Calculated properties

Crystal	Symmetry	System	Functional	Remark	Result
rhombohedral Zr₃O	No. 167	ε_[112̄0] = +1.5%, uniaxial	PET-OMat-S (machine-learned potential)	-	energy relative to the unstrained cell 1.540 meV/atom; uniaxial stress, positive in tension 1.833 GPa
GeSb4S7	P-3m1	+0.75% biaxial strain in the (0001) plane	rev-vdW-DF2	-	energy relative to the unstrained cell 0.802 meV/atom; mean in-plane stress, positive in tension 0.784 GPa
cubic SrTiO₃	No. 221	(111) in-plane biaxial strain of +2.4%	DFT (PBEsol)	-	energy relative to the unstrained cell 15.36 meV/atom; mean in-plane stress, positive in tension 8.404 GPa
orthorhombic Mn₂B	No. 70	+1.2% shear, axes [001] and [100]	PET-MAD-S 1.6 (machine-learned potential)	-	energy relative to the unstrained cell 0.648 meV/atom; shear stress 2.034 GPa
tetragonal Ba₂HfTaO₆	No. 123	(110) in-plane biaxial strain of -2%	DFT (r2SCAN)	doubtful	energy relative to the unstrained cell 14.67 meV/atom
Th3P4-type U₃Sb₄	-	(111) in-plane biaxial strain of +2.4%	PET-OMat-S+D3(BJ) (machine-learned potential)	-	energy relative to the unstrained cell 10.64 meV/atom; mean in-plane stress, positive in tension 2.694 GPa
trigonal GaAl₃N₂P₂	No. 156	(112̄0) in-plane biaxial strain of -1.5%	DFT (r2SCAN)	-	energy relative to the unstrained cell 5.436 meV/atom; mean in-plane stress, positive in tension -3.791 GPa
Mg2InSbO6	R3	+2% uniaxial strain along [0001]	PET-OMAD-S (machine-learned potential)	-	energy relative to the unstrained cell 2.630 meV/atom; uniaxial stress, positive in tension 3.772 GPa
orthorhombic NaCuSe	No. 67	biaxially strained by +2% in the (001) plane, cell otherwise fixed	AM05	-	energy relative to the unstrained cell 3.849 meV/atom; mean in-plane stress, positive in tension 1.166 GPa
tetragonal Mg₂SnS₄	No. 121	(100) in-plane biaxial strain of +1.2%	DFT (PBEsol)	-	energy relative to the unstrained cell 0.707 meV/atom; mean in-plane stress, positive in tension 0.396 GPa
tetragonal Rh₄CuAl₅	No. 123	(001) in-plane biaxial strain of -1.2%	BLYP	-	energy relative to the unstrained cell 3.573 meV/atom; mean in-plane stress, positive in tension -3.394 GPa
cubic SrPtPb	No. 198	(001) in-plane biaxial strain of +1.5%	PET-OMAD-S (machine-learned potential)	-	energy relative to the unstrained cell 2.986 meV/atom; mean in-plane stress, positive in tension 1.039 GPa